## monoclinic Al3Ga2In3P8 (#8), under biaxial strain of +0.75% in the (001) plane
PET-MAD-S 1.6 (machine-learned potential) results
volume per atom: 22.5 Å³/atom